We ran LAK on r2SCAN geometries on an O atom (bonded to 2 In, 1 Ga and 1 Zn; 3.38 Å from the defect) at interstitial H (charge +1; as a hydroxyl; nearest metals In at 2.6 Å, In at 2.6 Å, In at 3.0 Å, Ga at 3.0 Å and Zn at 3.3 Å) in underdense amorphous InGaZnO4 of density 4.75 g/cm³ (remark: such values missed their lab check; a learned potential made the glass) and found that its quadrupole coupling C_Q of ¹⁷O is 3.13 MHz.